Simulation summary

crystal & symmetry & system & method & remark & result \\
\hline
Ti3Ni4Zn & R-3m & (0001) surface, ending in half a plane of Zn over Ni & r²SCAN & - & outward shift δz of outer Zn atoms with respect to mid-slab -0.24 Å \\
Li$_{3}$Zn$_{2}$SbO$_{6}$ & C2/m & Sb-on-Zn antisite defect, under the most favorable growth conditions for the defect & r²SCAN with HSE06 band edges & further charges may be stable & defect formation energy at the valence band maximum (q = +3) -5.98 eV; defect formation energy at the valence band maximum (q = +2) -2.80 eV; defect formation energy at the valence band maximum (q = +1) -0.19 eV \\
LiSrP & P6$_{3}$/mmc & (0001) facet, top layer half a layer of LiP, then Sr & r²SCAN & - & surface energy σ 0.98 J m-2 \\
GeO$_{2}$ & P4$_{2}$/mnm & P hopping between interstitial positions, rutile, +5 charge state & r²SCAN & r2SCAN's barrier changed by +0.40 eV from the smaller supercell to the larger, so it may not be converged in the cell's size & migration barrier height along [0 0 1] 1.69 eV; upper limit of the migration energy for three-dimensional diffusion 2.54 eV \\
rhombohedral AgBiSe2 & R-3m & (10-14) surface, ending in AgBiSe2 over AgBiSe2 & r²SCAN & - & outward shift δz of outer Se atoms with respect to mid-slab -0.04 Å; outward shift δz of outer Bi atoms with respect to mid-slab -0.05 Å; outward shift δz of outer Ag atoms with respect to mid-slab -0.11 Å \\
Nb$_{2}$P$_{4}$O$_{15}$ & P2$_{1}$ & F substitutional on O, under growth conditions most conducive to the defect, on the 2a site at (0.16, 0.21, 0.32) & r²SCAN with HSE06 band edges & further charges may be stable & defect formation energy at mid-gap -0.98 eV \\
pseudowollastonite-type BaGeO$_{3}$ & C2/c & Al substitutional on Ge, site multiplicity 4, Wyckoff letter e, coordinates 0 0.83 0.25 & r²SCAN with HSE06 band edges & - & (+/0) donor level above the valence band 0.63 eV; (+/0) donor level below the conduction band 4.79 eV; (0/-) acceptor level above the valence band 1.55 eV; (0/-) acceptor level below the conduction band 3.87 eV \\
LaTe$_{2}$ & P4/nmm & (100) facet, top layer LaTe$_{2}$, then LaTe$_{2}$ & r²SCAN+rVV10 & - & surface energy σ 0.82 J m-2 \\
Sr2Al2O5 & Ima2 & Si on Al's site, site 4b at 0.25 0.57 0.02, in the growth that favours it most & r²SCAN with HSE06 band edges & - & defect formation energy at the valence band maximum (q = +1) -2.69 eV \\
YNiGa$_{2}$ & Cmcm & Mn in dilute solid solution & r²SCAN & it replaces Ga; with a chemical potential of -0.81 eV for the replaced atom & heat of solution ΔH$_{sol}$ from the pure element 0.18 eV \\
Ca2CuO3 & Immm & (110) surface, ending in O over Ca2CuO2, from the bulk band edges & r²SCAN & - & ionisation energy 5.21 eV \\
Al2CS & P-4m2 & Er on Al's site & r²SCAN with HSE06 band edges & 4f levels left out & (2+/+) double donor level above the valence band 0.10 eV; (2+/+) double donor level below the conduction band 1.08 eV; (+/0) donor level above the valence band 0.71 eV; (+/0) donor level below the conduction band 0.47 eV \\